{"compound": "CH3CH(CH2)CH3 ligand loss, Al(CH3CH(CH2)CH3)3* → Al(CH3CH(CH2)CH3)2* + CH3CH(CH2)CH3*, on the Al/Sc-terminated Al3Sc(111) surface carrying 6.9 preadsorbed Cl atoms per nm²", "system": "simulation cell of 2.03 nm² in the surface plane", "method": "harmonic transition-state theory on optB88-vdW//rev-vdW-DF2", "remark": "the same calculation in rev-vdW-DF2 missed its lab check on clean surfaces' barriers; the layer rearranges into a higher form than its reference, and a lower one may exist; may be too fast, as any rise to the separated fragments isn't counted", "log10 of the forward rate constant in s⁻¹ (200 °C)": 3.7, "log10 of the forward rate constant in s⁻¹ (300 °C)": 5.3, "log10 of the forward rate constant in s⁻¹ (400 °C)": 6.4}
{"compound": "reaction Ir(C2H4)2(Cp)* → Ir(C2H4)(Cp)* + C2H4* on Ir(100)", "method": "harmonic transition-state theory on rev-vdW-DF2", "remark": "this method missed its lab check on barriers", "log10 of the forward rate constant in s⁻¹ (200 °C)": -0.5, "log10 of the forward rate constant in s⁻¹ (300 °C)": 2.2, "log10 of the forward rate constant in s⁻¹ (400 °C)": 4.1, "log10 of the reaction probability per collision from the gas (300 °C)": -1.3}
{"compound": "reaction Hf(NH2)CpCl* → Hf(NH2)Cl* + (Cp)* on Hf/N-terminated HfN(100)", "method": "harmonic transition-state theory on optB88-vdW//rev-vdW-DF2", "remark": "the same calculation in rev-vdW-DF2 missed its lab check on barriers; a much lower path may exist", "log10 of the forward rate constant in s⁻¹ (200 °C)": 0.0, "log10 of the forward rate constant in s⁻¹ (300 °C)": 2.3, "log10 of the forward rate constant in s⁻¹ (400 °C)": 3.9, "log10 of the backward rate constant in s⁻¹ (300 °C, per site at unit coverages)": 4.0}
{"compound": "reaction Ti(Cp)* → Ti(cyclo[CCHCHCHCH])* + H* on Si/Ti-terminated Ti5Si3(0001)", "method": "harmonic transition-state theory on r²SCAN+rVV10//rev-vdW-DF2", "remark": "the same calculation in rev-vdW-DF2 missed its lab check on barriers; run without spin, with rev-vdW-DF2's change with spin added", "log10 of the forward rate constant in s⁻¹ (200 °C)": 5.1, "log10 of the forward rate constant in s⁻¹ (300 °C)": 6.4, "log10 of the forward rate constant in s⁻¹ (400 °C)": 7.3}
{"compound": "Rh(acac)3* → Rh(acac)2* + acac* step on rhodium (111) bearing 3.2 adsorbed C2H5 per nm²", "system": "1.57 nm² cell, acac: acetylacetonate", "method": "harmonic transition-state theory on rev-vdW-DF2", "remark": "this method missed its lab check on clean surfaces' barriers; DFT didn't follow the whole path; may be too fast, as any rise to the separated fragments isn't counted", "log10 of the forward rate constant in s⁻¹ (200 °C)": -1.9, "log10 of the forward rate constant in s⁻¹ (300 °C)": 0.8, "log10 of the forward rate constant in s⁻¹ (400 °C)": 2.8}
{"compound": "loss of SiH3 from adsorbed Si3H8, giving SiH3SiH2* and SiH3*, on Si-terminated TaSi2(10-12) already carrying 7.9 CH3O per nm²", "system": "simulation cell of 1.53 nm² in the surface plane", "method": "harmonic transition-state theory on RPBE//rev-vdW-DF2", "remark": "the surface itself rearranges; the layer rearranges into a lower form than its reference; an adsorbed state may be short-lived; it may split as it lands; the layer has a lower arrangement that the search missed; counts from the reactant's rearranged layer; the top may be too high, as its layer is in a higher form than the reactant's; the search may have missed a lower arrangement of the layer; may include a further rebuilding of the surface; getting through the layer probably has a higher barrier; only an estimate, as no saddle converged; the reactant is unbound in this method, so this means little", "log10 of the forward rate constant in s⁻¹ (200 °C)": -19.8, "log10 of the forward rate constant in s⁻¹ (300 °C)": -14.6, "log10 of the forward rate constant in s⁻¹ (400 °C)": -11.0}
{"compound": "H2* → 2 H* on Me-amd-precovered Ru(0001) (3.1 Me-amd nm⁻²)", "system": "1.59 nm² cell, Me-amd: N,N'-dimethylacetamidinate", "method": "harmonic transition-state theory on optB88-vdW//rev-vdW-DF2", "remark": "the same calculation in rev-vdW-DF2 missed its lab check on clean surfaces' barriers; an adsorbed state may be short-lived; no saddle was found on the path", "log10 of the forward rate constant in s⁻¹ (200 °C)": 13.0, "log10 of the forward rate constant in s⁻¹ (300 °C)": 13.1, "log10 of the forward rate constant in s⁻¹ (400 °C)": 13.1}
{"compound": "surface reaction CH3C(CH2)(CH3)NH2(ads) + O(ads) → CH3C(CH)(CH3)NH2(ads) + OH(ads) on W(110)", "method": "harmonic transition-state theory on r²SCAN+rVV10//rev-vdW-DF2", "remark": "the same calculation in rev-vdW-DF2 missed its lab check on barriers", "log10 of the forward rate constant in s⁻¹ (200 °C, per site at unit coverages)": -0.6, "log10 of the forward rate constant in s⁻¹ (300 °C, per site at unit coverages)": 1.8, "log10 of the forward rate constant in s⁻¹ (400 °C, per site at unit coverages)": 3.5, "log10 of the backward rate constant in s⁻¹ (300 °C, per site at unit coverages)": 5.8}
{"compound": "CH3F* → CH3* + F* on Al/Cu-terminated η2-CuAl(001) (axes b < c < a)", "method": "harmonic transition-state theory on optB88-vdW//rev-vdW-DF2", "remark": "the same calculation in rev-vdW-DF2 missed its lab check on barriers", "log10 of the forward rate constant in s⁻¹ (200 °C)": 10.4, "log10 of the forward rate constant in s⁻¹ (300 °C)": 10.9, "log10 of the forward rate constant in s⁻¹ (400 °C)": 11.2, "log10 of the backward rate constant in s⁻¹ (300 °C, per site at unit coverages)": -14.2, "log10 of the reaction probability per collision from the gas (300 °C)": -0.8}
{"compound": "the reaction Pt(CH2CHCH2)2* + O* → Pt(CH2CHCH2)(CH2CCH2)* + OH* on Pt(111)", "method": "harmonic transition-state theory on rev-vdW-DF2", "remark": "this method missed its lab check on barriers", "log10 of the forward rate constant in s⁻¹ (200 °C, per site at unit coverages)": 1.5, "log10 of the forward rate constant in s⁻¹ (300 °C, per site at unit coverages)": 3.6, "log10 of the forward rate constant in s⁻¹ (400 °C, per site at unit coverages)": 5.2, "log10 of the backward rate constant in s⁻¹ (300 °C, per site at unit coverages)": 3.2}
{"compound": "the reaction H2O2* → OOH* + H* on Mo(110) precovered with 4.5 N(CH3)2 per nm²", "system": "1.12 nm² cell", "method": "harmonic transition-state theory on r²SCAN+rVV10//rev-vdW-DF2", "remark": "the same calculation in rev-vdW-DF2 missed its lab check on clean surfaces' barriers; the path may rise further; only an estimate, as no saddle converged; further bonds break past the saddle", "log10 of the forward rate constant in s⁻¹ (200 °C)": 11.1, "log10 of the forward rate constant in s⁻¹ (300 °C)": 11.3, "log10 of the forward rate constant in s⁻¹ (400 °C)": 11.4, "log10 of the backward rate constant in s⁻¹ (300 °C, per site at unit coverages)": 8.2, "log10 of the reaction probability per collision from the gas (300 °C, if the layer doesn't block it)": -0.7}
{"compound": "reaction SiHCl3* → SiHCl2* + Cl* on Si-terminated tetragonal WSi2(112) precovered with 4.8 CH3 per nm²", "system": "simulation cell of 1.24 nm² in the surface plane", "method": "harmonic transition-state theory on r²SCAN+rVV10//rev-vdW-DF2", "remark": "the same calculation in rev-vdW-DF2 missed its lab check on clean surfaces' barriers; the barrier may be too high, as the path starts above the reactants' lowest state; the layer rearranges into a higher form than its reference, and a lower one may exist", "log10 of the forward rate constant in s⁻¹ (200 °C)": -8.8, "log10 of the forward rate constant in s⁻¹ (300 °C)": -5.2, "log10 of the forward rate constant in s⁻¹ (400 °C)": -2.7, "log10 of the reaction probability per collision from the gas (300 °C, if the layer doesn't block it)": -18.9}
{"compound": "reaction Ni(dmap)2* + H* → Ni(dmap)* + Hdmap* on Ni/Si-terminated NiSi(111) precovered with 2.6 H per nm²", "system": "1.54 nm² cell, Hdmap: 1-dimethylamino-2-propanol, dmap: 1-dimethylamino-2-propoxide", "method": "harmonic transition-state theory on RPBE//rev-vdW-DF2", "remark": "the layer rearranges into a higher form than its reference, and a lower one may exist; the barrier may be far too high, as the path may not begin at the reactant's lowest pose; the barrier may be too low, as DFT didn't follow the whole path; may be too fast, as any rise to the separated fragments isn't counted", "log10 of the forward rate constant in s⁻¹ (200 °C, per site at unit coverages)": -14.2, "log10 of the forward rate constant in s⁻¹ (300 °C, per site at unit coverages)": -9.4, "log10 of the forward rate constant in s⁻¹ (400 °C, per site at unit coverages)": -6.1}
{"compound": "splitting of surface-bound SiCl3I into surface-bound SiCl3 and one iodine adatom on the molybdenum/silicon-terminated (110) face of tetragonal MoSi2", "method": "harmonic transition-state theory on r²SCAN+rVV10//rev-vdW-DF2", "remark": "the same calculation in rev-vdW-DF2 missed its lab check on barriers", "log10 of the forward rate constant in s⁻¹ (200 °C)": 10.3, "log10 of the forward rate constant in s⁻¹ (300 °C)": 10.7, "log10 of the forward rate constant in s⁻¹ (400 °C)": 10.9, "log10 of the backward rate constant in s⁻¹ (300 °C, per site at unit coverages)": 6.4, "log10 of the reaction probability per collision from the gas (300 °C)": 0.0}
{"compound": "Si2H6* → SiH3SiH2* + H* on the Si-terminated NiSi2(111) surface with 1.7 PF3/nm² preadsorbed", "system": "simulation cell of 1.15 nm² in the surface plane", "method": "harmonic transition-state theory on RPBE//rev-vdW-DF2", "remark": "the reactant is unbound in this method, so this means little", "log10 of the forward rate constant in s⁻¹ (200 °C)": 5.5, "log10 of the forward rate constant in s⁻¹ (300 °C)": 6.6, "log10 of the forward rate constant in s⁻¹ (400 °C)": 7.4}
{"compound": "Si3H8* → SiH3SiH2SiH2* + H* on the Si-terminated NbSi2(10-12) surface with 3.9 N(CH3)2/nm² preadsorbed", "system": "simulation cell of 1.53 nm² in the surface plane", "method": "harmonic transition-state theory on rev-vdW-DF2", "remark": "this method missed its lab check on clean surfaces' barriers; an adsorbed state may be short-lived; it may split as it lands; the surface itself rearranges; the layer rearranges into a higher form than its reference, and a lower one may exist", "log10 of the forward rate constant in s⁻¹ (200 °C)": 10.9, "log10 of the forward rate constant in s⁻¹ (300 °C)": 10.6, "log10 of the forward rate constant in s⁻¹ (400 °C)": 10.4}
{"compound": "elementary step Al(CH2CHCH2)(C2H5)* + * → Al(CH2CHCH2)* + C2H5* on Al-terminated Ni2Al3(10-11)", "method": "harmonic transition-state theory on rev-vdW-DF2", "remark": "this method missed its lab check on barriers; the saddle has no imaginary mode on a rigid slab; the barrier may be too low, as DFT didn't follow the whole path", "log10 of the forward rate constant in s⁻¹ (200 °C)": 4.6, "log10 of the forward rate constant in s⁻¹ (300 °C)": 6.3, "log10 of the forward rate constant in s⁻¹ (400 °C)": 7.4, "log10 of the backward rate constant in s⁻¹ (300 °C, per site at unit coverages)": 4.6}
{"compound": "fragmentation of adsorbed SiH3N(CH3)2 into adsorbed SiH2N(CH3)2 and one hydrogen adatom on the Si-terminated (111) face of C54 TiSi2 precovered with chlorine at an areal density of 10.3 atoms/nm²", "system": "simulation cell of 1.36 nm² in the surface plane", "method": "harmonic transition-state theory on optB88-vdW//rev-vdW-DF2", "remark": "the same calculation in rev-vdW-DF2 missed its lab check on clean surfaces' barriers; the surface itself rearranges; the layer rearranges into a lower form than its reference; it may split as it lands; the layer has a lower arrangement that the search missed; counts from the reactant's rearranged layer; the top may be too high, as its layer is in a higher form than the reactant's; may include a further rebuilding of the surface; may be too fast, as any rise to the separated fragments isn't counted", "log10 of the forward rate constant in s⁻¹ (200 °C)": -5.3, "log10 of the forward rate constant in s⁻¹ (300 °C)": -2.1, "log10 of the forward rate constant in s⁻¹ (400 °C)": 0.1}
{"compound": "*CH3CH2CH2C → *CH3CH2CHC + *H on the Al/Ru-terminated RuAl(110) facet", "method": "harmonic transition-state theory on rev-vdW-DF2", "remark": "this method missed its lab check on barriers", "log10 of the forward rate constant in s⁻¹ (200 °C)": 9.0, "log10 of the forward rate constant in s⁻¹ (300 °C)": 9.7, "log10 of the forward rate constant in s⁻¹ (400 °C)": 10.3, "log10 of the backward rate constant in s⁻¹ (300 °C, per site at unit coverages)": 8.5}
{"compound": "reaction Cu(P(CH3)3)(acac)* + H* → Cu(P(CH3)3)* + Hacac* on Al-terminated θ-CuAl2(001) precovered with 16.4 H per nm²", "system": "1.83 nm² cell, Hacac: acetylacetone (enol), acac: acetylacetonate", "method": "harmonic transition-state theory on RPBE//rev-vdW-DF2", "remark": "the surface itself rearranges; a bond is so stretched that an adsorbate may be little more than its pieces; the layer rearranges into a higher form than its reference, and a lower one may exist; an adsorbed state may be short-lived; it may split as it lands; the barrier may be far too high, as the path may not begin at the reactant's lowest pose; may include a further rebuilding of the surface; only an estimate, as no saddle converged; may be too fast, as any rise to the separated fragments isn't counted", "log10 of the forward rate constant in s⁻¹ (200 °C, per site at unit coverages)": -5.3, "log10 of the forward rate constant in s⁻¹ (300 °C, per site at unit coverages)": -2.0, "log10 of the forward rate constant in s⁻¹ (400 °C, per site at unit coverages)": 0.4}
{"compound": "TaF5* → TaF4* + F* on the Al-terminated Al3Ta(110) surface with 5.0 C2H5/nm² preadsorbed", "system": "simulation cell of 1.4 nm² in the surface plane", "method": "harmonic transition-state theory on rev-vdW-DF2", "remark": "this method missed its lab check on clean surfaces' barriers; the layer rearranges into a higher form than its reference, and a lower one may exist; may be too fast, as any rise to the separated fragments isn't counted", "log10 of the forward rate constant in s⁻¹ (200 °C)": 10.8, "log10 of the forward rate constant in s⁻¹ (300 °C)": 11.1, "log10 of the forward rate constant in s⁻¹ (400 °C)": 11.3, "log10 of the reaction probability per collision from the gas (300 °C, if the layer doesn't block it)": -1.4}
{"compound": "the reaction CoCp2* → Co(Cp)* + (Cp)* on Co/Si-terminated CoSi(100) precovered with 6.4 Cl per nm²", "system": "1.56 nm² cell", "method": "harmonic transition-state theory on rev-vdW-DF2", "remark": "this method missed its lab check on clean surfaces' barriers; includes a transfer of charge that depends on the cell, and is probably overstated; DFT didn't follow the whole path; may be too fast, as any rise to the separated fragments isn't counted", "log10 of the forward rate constant in s⁻¹ (200 °C)": -11.6, "log10 of the forward rate constant in s⁻¹ (300 °C)": -7.3, "log10 of the forward rate constant in s⁻¹ (400 °C)": -4.3}
{"compound": "the reaction SiF2I2* → SiF2I* + I* on Co/Si-terminated CoSi2(110)", "method": "harmonic transition-state theory on optB88-vdW//rev-vdW-DF2", "remark": "the same calculation in rev-vdW-DF2 missed its lab check on barriers", "log10 of the forward rate constant in s⁻¹ (200 °C)": 10.8, "log10 of the forward rate constant in s⁻¹ (300 °C)": 11.1, "log10 of the forward rate constant in s⁻¹ (400 °C)": 11.3, "log10 of the backward rate constant in s⁻¹ (300 °C, per site at unit coverages)": -1.3, "log10 of the reaction probability per collision from the gas (300 °C)": 0.0}
{"compound": "AlCl2F(a) → AlCl2(a) + F(a) on the Al-terminated (100) face of NiAl", "method": "harmonic transition-state theory on r²SCAN+rVV10//rev-vdW-DF2", "remark": "the same calculation in rev-vdW-DF2 missed its lab check on barriers", "log10 of the forward rate constant in s⁻¹ (200 °C)": 6.8, "log10 of the forward rate constant in s⁻¹ (300 °C)": 7.9, "log10 of the forward rate constant in s⁻¹ (400 °C)": 8.7, "log10 of the backward rate constant in s⁻¹ (300 °C, per site at unit coverages)": 8.9, "log10 of the reaction probability per collision from the gas (300 °C)": 0.0}
{"compound": "the reaction Mo(cyclo[CCHCHCHCH])* → Mo* + cyclo[CCHCHCHCH]* on Mo/N-terminated β-Mo2N(001)", "method": "harmonic transition-state theory on r²SCAN+rVV10//rev-vdW-DF2", "remark": "the same calculation in rev-vdW-DF2 missed its lab check on barriers; DFT didn't follow the whole path", "log10 of the forward rate constant in s⁻¹ (200 °C)": -3.6, "log10 of the forward rate constant in s⁻¹ (300 °C)": -0.6, "log10 of the forward rate constant in s⁻¹ (400 °C)": 1.6, "log10 of the backward rate constant in s⁻¹ (300 °C, per site at unit coverages)": 5.4}
{"compound": "surface reaction MoO2Br2(a) → MoOBr2(a) + O(a) on the Si termination of Mo3Si(110) in the presence of 8.9 preadsorbed Si atoms per nm²", "system": "simulation cell of 1.35 nm² in the surface plane", "method": "harmonic transition-state theory on rev-vdW-DF2", "remark": "this method missed its lab check on clean surfaces' barriers; may be too fast, as any rise to the separated fragments isn't counted", "log10 of the forward rate constant in s⁻¹ (200 °C)": 9.3, "log10 of the forward rate constant in s⁻¹ (300 °C)": 10.0, "log10 of the forward rate constant in s⁻¹ (400 °C)": 10.4, "log10 of the reaction probability per collision from the gas (300 °C)": 0.0}
{"compound": "the reaction AlI3* → AlI2* + I* on Al-terminated γ-TiAl(110) precovered with 17.5 Al per nm²", "system": "1.37 nm² cell", "method": "harmonic transition-state theory on RPBE//rev-vdW-DF2", "remark": "may be too fast, as any rise to the separated fragments isn't counted", "log10 of the forward rate constant in s⁻¹ (200 °C)": 10.1, "log10 of the forward rate constant in s⁻¹ (300 °C)": 10.5, "log10 of the forward rate constant in s⁻¹ (400 °C)": 10.8, "log10 of the reaction probability per collision from the gas (300 °C)": -0.1}
{"compound": "the reaction Co(cyclo[C(CHCH3)CHCHCHCH])(EtCp)* → Co(EtCp)* + cyclo[C(CHCH3)CHCHCHCH]* on Co(0001)", "method": "harmonic transition-state theory on RPBE//rev-vdW-DF2", "remark": "an adsorbate's ring lies on the surface, and has nearly left its metal", "log10 of the forward rate constant in s⁻¹ (200 °C)": 1.6, "log10 of the forward rate constant in s⁻¹ (300 °C)": 3.6, "log10 of the forward rate constant in s⁻¹ (400 °C)": 5.0}
{"compound": "reaction of adsorbed Si2H6 with adsorbed Br to form adsorbed SiH3SiH2 and HBr on the Si-terminated (210) surface of HfSi (lattice constants b < c < a)", "method": "harmonic transition-state theory on RPBE//rev-vdW-DF2", "remark": "an adsorbate has partly split", "log10 of the forward rate constant in s⁻¹ (200 °C, per site at unit coverages)": -5.2, "log10 of the forward rate constant in s⁻¹ (300 °C, per site at unit coverages)": -2.0, "log10 of the forward rate constant in s⁻¹ (400 °C, per site at unit coverages)": 0.3, "log10 of the backward rate constant in s⁻¹ (300 °C, per site at unit coverages)": 8.3}
{"compound": "the reaction AlCpCl* → Al(Cp)* + Cl* on Al/Co-terminated CoAl(110)", "method": "harmonic transition-state theory on r²SCAN+rVV10//rev-vdW-DF2", "remark": "the same calculation in rev-vdW-DF2 missed its lab check on barriers; an adsorbate's ring lies on the surface, and has nearly left its metal; the slab's lower magnetic state isn't used", "log10 of the forward rate constant in s⁻¹ (200 °C)": 2.7, "log10 of the forward rate constant in s⁻¹ (300 °C)": 4.4, "log10 of the forward rate constant in s⁻¹ (400 °C)": 5.6}